Computed values

HSE06-D3(BJ)//r²SCAN+rVV10 with a ωB97M-V cluster correction run on α-cristobalite SiO2 cut along the (101) plane and hydroxylated to 4.9 Q³ Si–OH groups per nm², etch step (*O)3SiF + HCl(g) + H2O(g) → (*O)2SiClF + *OH + H2O(g) (HCl breaking the Si-O back bond, with H2O as the proton's relay), 1.63 nm² cell (remark: not checked against measurements) finished: energy change on co-adsorbing the two unreacted molecules (negative means bound) = -0.74 eV, relative energy of the separated products (separated reactants = 0) = 0.85 eV, final-state energy relative to the separated reactants (products still adsorbed) = 0.29 eV